First-principles data

Formula	Symmetry	Case	Functional	Remark	Result
Al2CuMg	Cmcm	-	LAK	not checked against measurements	G/A (ballistic) across (001) 0.669 ×10¹⁵ S/m²; G/A (ballistic) across (100) 0.619 ×10¹⁵ S/m²; G/A (ballistic) across (010) 0.485 ×10¹⁵ S/m²; G/A (ballistic) across (110) 0.616 ×10¹⁵ S/m²; G/A (ballistic) across (101) 0.669 ×10¹⁵ S/m²; G/A (ballistic) across (011) 0.640 ×10¹⁵ S/m²
reaction SiHFBr(g) → SiFBr(g) + H(g)	-	-	ωB97M-V//ωB97X-D3(BJ)	not checked against measurements	BDE at 0 K 1.73 eV
Al at the Σ9 (221)[1-10] symmetric tilt grain boundary in bcc Mo	-	1.12 solute atoms per nm²	GGA-PBEsol	the same calculation in r2SCAN missed its lab check	lowest segregation energy E_seg,min with respect to the most stable solute site in bulk Mo (negative if bound) -0.43 eV
the reaction TaCl2* + H* → TaCl* + HCl* on Al-terminated Al3Ta(110)	-	-	RPBE//rev-vdW-DF2	this method puts whole depositions too far uphill	reaction energy E_rxn, non-interacting separate adsorbates 1.39 eV